compound  functional  interfacial energy γ [J m⁻²]
InGaP2 (110) with a LaPt5 overlayer  r2SCAN  0.28
Si (111) with a NiAl overlayer  r2SCAN  1.04
InGaAs2 (001) with a Eu overlayer  r2SCAN  -3.60
ZnO (10-10) with a RuB2 overlayer  r2SCAN  1.65
Ti4P3 on GaSb(110)  r2SCAN  1.06
3C-SiC (001) with a V5Si3 overlayer  r2SCAN  2.38
β-Ga2O3 (010) with a PtGe2 overlayer  r2SCAN  1.57
AlAs (110) with a NbB overlayer  r2SCAN  1.75
GaN (0001) with a Gd overlayer  r2SCAN  -3.22
Ge (111) with a PdTe overlayer  r2SCAN  0.50
CdZnTe2 (001) with a VAu2 overlayer  r2SCAN  0.65
AlGaSb2 (110) with a Zn overlayer  r2SCAN  0.68